Simulation summary

When HfO₈SiSn₂ [#47] is calculated with DFT-PBEsol, the E_f is -2.35 eV/atom.
We ran WC on NiSi₂Ti [#123] (remark: doubtful: it includes the strain energy of another functional's geometry) and found that its E_f is -0.56 eV/atom.
We ran DFT-r2SCAN on ordered GeS₀.₃₇₅Se₀.₆₂₅ [#12] and found that its E_f is -0.13 eV/atom.
We ran SevenNet-0 (machine-learned potential) on Au₂BiGaGd₂ [#187] and found that its E_f is -0.73 eV/atom.
We ran DFT-PBE on MoSTe [#164] (remark: doubtful: it includes the strain energy of another functional's geometry) and found that its E_f is -0.47 eV/atom.
We ran WC on BrF₆Rb₂Te [#225] (remark: doubtful: it includes the strain energy of another functional's geometry) and found that its E_f is -2.07 eV/atom.
We ran DFT-PBE on N₆Nb₄TiV [#156] (remark: doubtful: it includes the strain energy of another functional's geometry) and found that its E_f is -1.09 eV/atom.
We ran DFT-PBE on CrN₂Zr [#187] (remark: not the ground state) and found that its E_f is -1.17 eV/atom.
We ran PET-OMAD-S (machine-learned potential) on CuSn2SbBr8 [P4mm] (remark: doubtful: it includes the strain energy of another functional's geometry) and found that its E_f is -0.51 eV/atom.
We ran DFT-PBE on BiGa₄Sb₃ [#215] and found that its E_f is -0.13 eV/atom.
When Nb₃Se₈W [#44] is calculated with PBE+D3(BJ), the E_f is -0.77 eV/atom.
We ran PET-OMat-S (machine-learned potential) on HgMn₃STe₃ [#156] and found that its E_f is -0.17 eV/atom.